Computed values

amorphous InGaZnO4 (cooled at 270 K/ps), O atom (neighbours In at 2.12 Å (which has 4 O), In at 2.18 Å (5 O), In at 2.27 Å (5 O); 2.49 Å from the defect) with the most spin in its sphere at an O vacancy (charge +1; the missing O was bonded to 3 In and 1 Ga; nearest metals In at 1.5 Å, In at 2.1 Å, In at 2.4 Å, Ga at 2.8 Å and In at 3.6 Å) | LAK on r²SCAN geometries (remark: a learned potential made the glass; this form is never the stable one in HSE06) | integrated s spin density within the atom's PAW sphere: 0.011 electrons | α minus β p-electron population in the atom's PAW sphere: 0.150 electrons
amorphous In-Zn oxide (In:Zn = 1:1), O atom (neighbours Zn at 1.97 Å (which has 3 O), Zn at 2.03 Å (4 O), In at 2.13 Å (5 O), In at 2.22 Å (6 O); 2.93 Å from the defect) at an O vacancy (charge +1; the missing O was bonded to 1 In and 2 Zn; nearest metals Zn at 1.7 Å, Zn at 1.9 Å, In at 2.1 Å, Zn at 3.4 Å and Zn at 3.5 Å) | r²SCAN (remark: a learned potential made the glass; this form is never the stable one in HSE06) | integrated s spin density within the atom's PAW sphere: 0.003 electrons | α minus β p-electron population in the atom's PAW sphere: 0.041 electrons
amorphous oxide with a metal composition of In:Ga:Zn = 1:2:1, Ga atom (neighbours O at 1.86, 1.87 and 1.94 Å; H at 2.19 Å; nearest metal Zn at 2.72 Å; 1.88 Å from the defect) with the most spin in its sphere at an O vacancy holding one H (charge 0; as H on metal; the missing O was bonded to 2 In and 1 Ga; nearest metals Zn at 1.7 Å, Ga at 1.9 Å, In at 2.4 Å, In at 2.5 Å and In at 3.8 Å) | r²SCAN (remark: a learned potential made the glass; it may ionize in a larger cell; this form is never the stable one in HSE06) | integrated s spin density within the atom's PAW sphere: 0.126 electrons | α minus β p-electron population in the atom's PAW sphere: 0.089 electrons | atomic d spin population ρ$_{d}$ within the PAW radius: 0.003 electrons
amorphous oxide with a metal composition of In:Ga:Zn = 1:3:2, O atom (neighbours Ga at 1.88 Å (which has 3 O), Ga at 1.88 Å (4 O), Zn at 1.96 Å (4 O); 2.75 Å from the defect) at an O vacancy (charge +1; the missing O was bonded to 3 In and 1 Ga; nearest metals Ga at 1.8 Å, In at 2.4 Å, In at 2.5 Å, In at 2.6 Å and Zn at 3.0 Å) | HSE06 on r²SCAN geometries (remark: a learned potential made the glass; this form is never the stable one in HSE06) | integrated s spin density within the atom's PAW sphere: 0.008 electrons | α minus β p-electron population in the atom's PAW sphere: 0.043 electrons
amorphous In-Ga-Zn oxide (In:Ga:Zn = 1:1:2), O atom (neighbours Ga at 1.81 Å (which has 3 O), Zn at 1.95 Å (4 O), In at 2.03 Å (5 O); 2.79 Å from the defect) at an O vacancy (charge +1; the missing O was bonded to 2 Ga and 1 Zn; nearest metals Ga at 1.9 Å, Zn at 2.6 Å, Ga at 2.9 Å, Zn at 3.1 Å and Zn at 3.2 Å) | HSE06 on r²SCAN geometries (remark: a learned potential made the glass; this form is never the stable one in HSE06) | integrated s spin density within the atom's PAW sphere: 0.006 electrons | α minus β p-electron population in the atom's PAW sphere: 0.050 electrons
amorphous oxide with a metal composition of In:Ga:Zn = 1:3:6, O atom (neighbours Zn at 1.96 Å (which has 3 O), Zn at 1.96 Å (4 O), Zn at 1.98 Å (4 O), Zn at 2.14 Å (5 O); 3.2 Å from the defect) at an O vacancy holding one H (charge 0; as H on metal; the missing O was bonded to 1 In, 1 Ga and 2 Zn; nearest metals Zn at 1.7 Å, Zn at 1.9 Å, Ga at 2.2 Å, In at 2.3 Å and Zn at 2.8 Å) | LAK on r²SCAN geometries (remark: a learned potential made the glass; it may ionize in a larger cell; this form is never the stable one in HSE06) | integrated s spin density within the atom's PAW sphere: 0.008 electrons | α minus β p-electron population in the atom's PAW sphere: 0.050 electrons
amorphous In-Ga-Zn oxide (In:Ga:Zn = 3:2:1), O atom (neighbours Ga at 1.84 Å (which has 3 O), Zn at 1.93 Å (4 O), In at 2.15 Å (5 O); 3.18 Å from the defect) at an O vacancy (charge +1; the missing O was bonded to 2 In, 1 Ga and 1 Zn; nearest metals Ga at 2.0 Å, Zn at 2.5 Å, In at 2.7 Å, In at 3.1 Å and In at 3.6 Å) | HSE06 on r²SCAN geometries (remark: a learned potential made the glass; it may ionize in a larger cell; this form is never the stable one in HSE06) | integrated s spin density within the atom's PAW sphere: 0.008 electrons | α minus β p-electron population in the atom's PAW sphere: 0.040 electrons
amorphous gallium zinc oxide with an atomic Ga:Zn ratio of 1:5, O atom (neighbours Ga at 1.89 Å (which has 4 O), Zn at 1.98 Å (4 O), Zn at 2.03 Å (4 O), Zn at 2.10 Å (3 O); 3.37 Å from the defect) at an O vacancy (charge +1; the missing O was bonded to 4 Zn; nearest metals Zn at 1.8 Å, Zn at 2.3 Å, Zn at 2.5 Å, Zn at 2.7 Å and Zn at 3.1 Å) | HSE06 on r²SCAN geometries (remark: a learned potential made the glass; it may ionize in a larger cell; this form is never the stable one in HSE06) | integrated s spin density within the atom's PAW sphere: 0.010 electrons | α minus β p-electron population in the atom's PAW sphere: 0.025 electrons
amorphous In-Ga-Zn oxide (In:Ga:Zn = 1:4:1), Ga atom (neighbours O at 1.84, 1.84, 1.89 and 2.08 Å; nearest metal Ga at 2.89 Å; 2.14 Å from the defect) at an O vacancy (charge +1; the missing O was bonded to 1 In, 1 Ga and 1 Zn; nearest metals In at 2.0 Å, Ga at 2.1 Å, Zn at 2.2 Å, Ga at 3.3 Å and Ga at 3.7 Å) | HSE06 on r²SCAN geometries (remark: a learned potential made the glass; this form is never the stable one in HSE06) | integrated s spin density within the atom's PAW sphere: 0.008 electrons | α minus β p-electron population in the atom's PAW sphere: 0.013 electrons | atomic d spin population ρ$_{d}$ within the PAW radius: 0.007 electrons
amorphous oxide with a metal composition of In:Ga:Zn = 1:1:4, Zn atom (neighbours O at 1.92, 2.04, 2.08 and 2.11 Å; nearest metal Zn at 2.76 Å; 1.85 Å from the defect) at an O vacancy (charge +1; the missing O was bonded to 4 Zn; nearest metals Zn at 1.8 Å, Zn at 1.9 Å, Zn at 2.0 Å, Zn at 3.0 Å and Zn at 3.3 Å) | LAK on r²SCAN geometries (remark: a learned potential made the glass; it may ionize in a larger cell; this form is never the stable one in HSE06) | integrated s spin density within the atom's PAW sphere: 0.004 electrons | α minus β p-electron population in the atom's PAW sphere: 0.007 electrons | atomic d spin population ρ$_{d}$ within the PAW radius: 0.012 electrons
amorphous indium zinc oxide with an atomic In:Zn ratio of 1:5, In atom (neighbours O at 2.16, 2.16, 2.19, 2.22, 2.24 and 2.31 Å; nearest metal Zn at 3.06 Å; 3.88 Å from the defect) at interstitial H (charge 0; as H on metal; nearest metals Zn at 1.7 Å, Zn at 1.7 Å, In at 2.8 Å, Zn at 3.0 Å and In at 3.0 Å) | HSE06 on r²SCAN geometries (remark: a learned potential made the glass; the structure isn't a minimum in HSE06; this form is never the stable one in HSE06) | integrated s spin density within the atom's PAW sphere: -0.002 electrons | α minus β p-electron population in the atom's PAW sphere: -0.003 electrons | atomic d spin population ρ$_{d}$ within the PAW radius: 0.000 electrons
amorphous In-Zn oxide (In:Zn = 1:3), O atom (neighbours Zn at 1.94 Å (which has 4 O), Zn at 2.05 Å (4 O), Zn at 2.07 Å (4 O), In at 2.30 Å (5 O); 2.68 Å from the defect) at an O vacancy (charge +1; the missing O was bonded to 2 In and 2 Zn; nearest metals Zn at 1.8 Å, Zn at 2.3 Å, In at 2.4 Å, In at 2.6 Å and Zn at 2.8 Å) | HSE06 on r²SCAN geometries (remark: a learned potential made the glass; it may ionize in a larger cell; this form is never the stable one in HSE06) | integrated s spin density within the atom's PAW sphere: 0.009 electrons | α minus β p-electron population in the atom's PAW sphere: 0.027 electrons
amorphous indium zinc oxide with an atomic In:Zn ratio of 2:1, O atom (neighbours Zn at 2.01 Å (which has 4 O), In at 2.09 Å (3 O), In at 2.19 Å (5 O), In at 2.40 Å (6 O); 4.26 Å from the defect) at an O vacancy (charge +1; the missing O was bonded to 1 In and 3 Zn; nearest metals Zn at 1.9 Å, Zn at 2.4 Å, In at 2.4 Å, Zn at 2.5 Å and In at 3.3 Å) | LAK on r²SCAN geometries (remark: a learned potential made the glass; this form is never the stable one in HSE06) | integrated s spin density within the atom's PAW sphere: 0.004 electrons | α minus β p-electron population in the atom's PAW sphere: 0.060 electrons
amorphous gallium zinc oxide with an atomic Ga:Zn ratio of 2:1, O atom (neighbours Ga at 1.84 Å (which has 4 O), Zn at 1.96 Å (4 O), Zn at 2.05 Å (4 O); 5.2 Å from the defect) at an O vacancy (charge +1; the missing O was bonded to 3 Ga; nearest metals Ga at 1.5 Å, Ga at 2.2 Å, Ga at 2.6 Å, Zn at 3.3 Å and Ga at 3.3 Å) | LAK on r²SCAN geometries (remark: a learned potential made the glass; this form is never the stable one in HSE06) | integrated s spin density within the atom's PAW sphere: 0.008 electrons | α minus β p-electron population in the atom's PAW sphere: 0.059 electrons
amorphous Ga-Zn oxide (Ga:Zn = 1:1), Ga atom (neighbours O at 1.81, 1.84 and 1.85 Å; nearest metal Ga at 3.03 Å; 1.92 Å from the defect) at an O vacancy (charge +1; the missing O was bonded to 2 Ga and 1 Zn; nearest metals Ga at 1.9 Å, Ga at 1.9 Å, Ga at 3.5 Å, Ga at 3.6 Å and Zn at 3.6 Å) | r²SCAN (remark: a learned potential made the glass; the structure isn't a minimum in HSE06; this form is never the stable one in HSE06) | integrated s spin density within the atom's PAW sphere: 0.030 electrons | α minus β p-electron population in the atom's PAW sphere: 0.051 electrons | atomic d spin population ρ$_{d}$ within the PAW radius: 0.013 electrons